{"compound": "BaTe₃(001) on BaSnO₃(100)", "method": "r2SCAN+rVV10", "ideal work of separation [J m⁻²]": 0.358, "minimum atom–atom distance between film and substrate [Å]": 2.62, "interface dipole (ID) [eV]": -0.109}
{"compound": "VNi₃(112) on hexagonal C(0001)", "method": "r2SCAN+rVV10", "ideal work of separation [J m⁻²]": 0.868, "minimum atom–atom distance between film and substrate [Å]": 2.07, "contact potential difference [eV]": 0.927}
{"compound": "Si(111) on Ag₂SO₄(001)", "method": "r2SCAN+rVV10", "minimum atom–atom distance between film and substrate [Å]": 1.74}
{"compound": "zirconium sulfide (Zr₂S)", "space_group": "No. 194", "method": "r2SCAN", "atomic volume [A^3/atom]": 20.4}